First-principles data

Q: What does transition-state theory on rev-vdW-DF2//r2SCAN+rVV10 give for trichloro(cyclopentadienyl)hafnium adsorbed on a full inhibitor layer of acetic acid (bound by AcOH → C2H3O2* + ½ H2; 7.4 per nm²) on bare tungsten(110) (surface cell area 1.48 nm², p = 10 Pa) (remark: not checked against measurements; with estimated vibrations)?
A: The common logarithm of the fraction of sites occupied by the intact molecule at equilibrium at 250 °C, disregarding reactions is -9.9.

Task: estimate the r2SCAN+rVV10 result for the reaction Hf-O + HBr → Hf-Br + H-O of one molecule with one Hf-O bond in amorphous HfO2 (at one 2.21 Å bond picked for a low transition state, with the attacked Hf bonded to 7 O, and the leaving O to 3 Hf at angles of 93° and 122° to the bond) (remark: this method missed its lab check on reaction energies; a learned potential made the glass; other bonds change too; the search is unsure in glasses with a metal; the molecule splits at another bond first; the attacked bond doesn't fully break).
Answer: energy of reaction from the separated gas molecule and glass, negative when energetically favored 1.22 eV

Q: What does ωB97M-V//r2SCAN+rVV10 give for the reaction O-HfI3* + H2O + H2O → O-HfI2(OH)* + HI + H2O (co-reactant's ligand exchange; following O-H* + HfI4 → O-HfI3* + HI; the grafted Hf is bonded to one O and one OH of the surface) on α-cristobalite SiO2(101) surface with a single-silanol density of 4.9 nm⁻² (periodic surface cell, 1.63 nm²) (remark: r2SCAN+rVV10 missed its lab check on barriers; the saddle covers only part of the step; the saddle may be that of another motion)?
A: The activation energy from the adsorbed state is 1.15 eV, the TS energy vs. separated reactants is -0.63 eV and the ΔE‡_overall, largest rise from any state to a subsequent one, desorption step included is 1.84 eV.

Task: estimate the r2SCAN+rVV10 result for tetragonal (P42/nmc) HfO2 with Y on 12.5% of the cation sites and compensating vacancies on 3.12% of the O sites (clamped to the polar phase's (001) plane at 0% biaxial strain, in its own lowest orientation, one quasi-random Hf28Y4O62 cell) (remark: the tetragonal cell is distorted, and is tetragonal only on average).
Answer: volume per cation site 33.80 Å3 and half the trace of the in-plane stress tensor (tensile positive) 0.6 GPa

Task: estimate the RPBE result for the asymmetric 26.5° grain boundary (7 -12 4)/(-13 -6 2) (Σ19) in CsCl-type NiAl (remark: not checked against measurements).
Answer: GB energy 0.86 J m⁻²

Q: What does DFT-r2SCAN give for NiBi3 (Pnma) (crystal structure from r2SCAN, cell edges b, a, c in order of increasing length) (remark: without dispersion, so weakly bound layers or chains may lie too far apart)?
A: The G/A (ballistic) across (001) is 0.248 ×10¹⁵ S/m², the G/A (ballistic) across (100) is 0.223 ×10¹⁵ S/m², the G/A (ballistic) across (010) is 0.460 ×10¹⁵ S/m², the G/A (ballistic) across (110) is 0.432 ×10¹⁵ S/m², the G/A (ballistic) across (101) is 0.234 ×10¹⁵ S/m² and the G/A (ballistic) across (011) is 0.441 ×10¹⁵ S/m².

Q: What does harmonic transition-state theory on optB88-vdW//rev-vdW-DF2 give for the reaction SiH3* → SiH2* + H* on Ru(10-11) (remark: the same calculation in rev-vdW-DF2 missed its lab check on barriers)?
A: The log10(k_rev/s⁻¹) at 300 °C, per site at unit coverages is 10.8.

Task: estimate the RPBE result for a single Cu adatom atop a coherently strained Zn monolayer on Cu(111) (remark: not checked against measurements; the added element's arrangement is assumed).
Answer: adatom migration barrier for hopping in the most favorable direction 0.051 eV

Task: estimate the a collision-limit estimate on CCSD(T)//PBE0-D3(BJ) result for the gas-phase reaction GaCl3(NMe3) → GaCl3 + NMe3 (remark: not checked against measurements).
Answer: maximum possible log10 k∞ at 200 °C, k∞ in s⁻¹ 0.4, maximum possible log10 k∞ at 300 °C, k∞ in s⁻¹ 3.6 and maximum possible log10 k∞ at 400 °C, k∞ in s⁻¹ 5.8

Task: estimate the r2SCAN+rVV10 result for the ligand transfer O* + BBr3 → O-BBr2* + Br*, which hands Br to a top In atom (originally bonded to 5 O) on clean bixbyite In2O3(111) (1.78 nm^2 surface supercell) (remark: not checked against measurements; the ligand ends on another atom).
Answer: reaction energy with the separated reactants as the zero of energy -1.89 eV and reaction energy from the separated reactants to the product, at the best site found -3.48 eV

Task: estimate the DFT-HSE06 result for Ti replacing Si (Ti_Si) in sinoite (disilicon dinitride oxide) (charge -1, spin 1/2, about C1 symmetry, nucleus: Si with 1 O at 1.63 Å and 3 N at 1.67 to 1.74 Å, 3.23 Å from the atom with the most spin) (remark: the isotropic part lacks core polarization).
Answer: ²⁹Si Fermi contact term -31.2 MHz and axial component b of the ²⁹Si hyperfine tensor (A∥ = a + 2b) -1.45 MHz

Q: What does r2SCAN+rVV10 give for single Ga adatom on a defect-free, free-standing h-BN monolayer (at the saddle point for penetration through the sheet)?
A: The vertical distance from the sheet midplane is 0.90 Å, the q_Bader(Ga) is 1.09 e, the Hirshfeld moment on Ga is 0.16 μB, the total magnetic moment is 1 μB, the closest Ga–N distance is 1.91 Å and the closest Ga–B distance is 1.99 Å.

Q: What does HSE06 on r2SCAN geometries give for an O atom (bonded to 3 In and 1 Ga; 3.01 Å from the defect) at an O vacancy holding two H (charge +2; as one H on metal and a hydroxyl; the missing O was bonded to 3 In and 1 Ga; nearest metals In at 2.1 Å, Ga at 2.1 Å, In at 2.4 Å, In at 2.6 Å and In at 3.3 Å) in amorphous In-Ga oxide (In:Ga = 2:1) (remark: such values missed their lab check; a learned potential made the glass)?
A: The nuclear quadrupole coupling constant C_Q of ¹⁷O is 2.51 MHz.

Q: What does B3LYP-D4/C-PCM give for the third intermediate in the aqueous cleavage of the Si-N bond of SiF3-NH2 (a cluster model of silicon nitride) by OH⁻ (3 further explicit waters, etchant at 1 mol/L, associative path; at this point: adduct)?
A: The Si–N distance to the leaving group is 1.948 Å, the interatomic distance between Si and O in the new bond is 1.622 Å and the angle between the newly formed bond and the leaving-group bond is 94 deg.

Task: estimate the scalar-relativistic PBE0 result for a free pair of neutral tantalum atoms (collision: head-on, energy: CM frame, electronic state: lowest found) (remark: not checked against measurements).
Answer: closest-approach distance at 300 eV 0.969 Å, closest-approach distance at 1000 eV 0.750 Å and closest-approach distance at 3000 eV 0.573 Å

Q: What does B2GP-PLYP-D3(BJ)//ωB97X-D3(BJ) give for dissociative electron capture by gaseous WClBr4 to give WClBr3 + Br⁻ (remark: not checked against measurements)?
A: The thermochemical threshold E_th(0 K) is -0.95 eV.

Q: What does RPBE + a Boltzmann size-effect model give for Nb3Be2 (P4/mbm) (grain-boundary-free, perfectly rough surfaces (p = 0), orientationally averaged) (remark: not checked against measurements; its bulk resistivity comes from a calculation that missed its lab check)?
A: The ρ(295 K) of a square wire, w = h = 5 nm is 61.6 micro-ohm cm, the ρ(295 K) of a square wire, w = h = 10 nm is 51.7 micro-ohm cm, the ρ(295 K) of a square wire, w = h = 20 nm is 47.0 micro-ohm cm and the ρ(295 K) of a square wire, w = h = 50 nm is 44.3 micro-ohm cm.

Task: estimate the r2SCAN ΔSCF on HSE06 geometries result for an O atom (bonded to 2 Si at 1.63 Å with an angle of 130°; 5.0 Å from the defect's centre; 4.4 Å into the amorphous SiO2 from the interface at the Ga face (0001) of GaN) at an O vacancy (charge 0; 3.6 Å into the amorphous SiO2 from the interface at the Ga face (0001) of GaN) in a stack of SiO2 on the polar planes of GaN (remark: atoms' shifts narrowly missed their lab check; one small model of the interface).
Answer: O 1s CLS vs. the same atom with the defect absent -0.09 eV

Task: estimate the PBEsol on r2SCAN geometries result for an extra Na atom in silicon-rich hydrogenated amorphous silicon nitride (SiN:H) with 13% H (charge 0, mean over cells) (remark: not checked against measurements; the glass is a bond-switching model; charge or spin leaves the guest in some cells; a lower path may be missing).
Answer: barrier to diffuse 10 Å from its lowest-energy site 2.38 eV

Task: estimate the HSE06 on r2SCAN+rVV10 geometries result for the 180° DW on (31-40) in wurtzite-type ZnSe (IDB* structure, kink-kink separation 3.5 cells, kink-mediated wall motion using the existing kinks, ε_biax = +3% (⊥ polar axis)) (remark: not checked against measurements; small changes of the gap are unreliable).
Answer: calculated electronic band gap (of a single domain, on the supercell's k-mesh) 2.14 eV, calculated electronic band gap (with the walls, on the supercell's k-mesh) 2.13 eV, VBM position relative to the single-domain VBM 0.03 eV and CBO relative to a single domain 0.01 eV

Q: What does PBE0-D3(BJ)//ωB97X-D3(BJ) give for the gas-phase dissociative ionization e⁻ + Fe(O2CH) → Fe⁺ + O2CH + 2 e⁻ (remark: not checked against measurements; a ground state's spin is unsure)?
A: The thermochemical threshold E_th(0 K) is 11.41 eV.

Task: estimate the DFT-r2SCAN result for an O atom (bonded to 3 In and 1 Ga; to 2 In and 1 Ga without the defect; 3.51 Å from the defect) at an O vacancy (charge 0; the missing O was bonded to 1 In, 1 Ga and 2 Zn; nearest metals Ga at 1.7 Å, In at 1.9 Å, Zn at 2.4 Å, Zn at 2.9 Å and Zn at 2.9 Å) in In-Ga-Zn oxide (amorphous, 3:1:2 metal atomic ratio) (remark: not checked against measurements; a learned potential made the glass; includes a lasting rearrangement of the glass; with the core hole its sign may differ).
Answer: initial-state chemical shift of the O 1s binding energy from its mean in the defect-free film -0.06 eV and change in the atom's initial-state O 1s binding energy on introducing the defect 0.23 eV

Task: estimate the r2SCAN+rVV10 result for ZrO2:Zn (Pca2₁, 3.12% cation-site substitution, 1.56% of O sites vacant for charge balance) ((111) film with ε_xx = ε_yy = +2% in the film plane, one quasirandom Zr31ZnO63 supercell, monodomain, index 1 for the long axis, index 3 for the polarization direction relative to fluorite) (remark: not checked against measurements).
Answer: out-of-plane d33,f of a substrate-clamped film 1.01 pm/V

Task: estimate the HISS result for titanium on the zinc site with added hydrogen near the interface of a-Al2O3 on a-InGaZn4O7 (within non-crystalline InGaZn4O7, 2.3 Å from interface no. 1) (remark: one site in one model; includes a wider rearrangement of the stack; not checked against measurements).
Answer: reaction energy of passivation with H2 as the atomic reservoir, E_F at midgap of amorphous InGaZn4O7 (negative if exothermic) -1.18 eV